Simulation summary

When the solute W on the (111) surface of Rh (Fm$\bar{3}$m) (unreconstructed stepped (332) surface, 12.3 Å wide terraces, close-packed B steps with triangular microfacets, one first-layer Rh at the terrace center replaced by W every 8.0 Å parallel to the step) is calculated with PBEsol, the magnetic moment of W is 0.0 μB.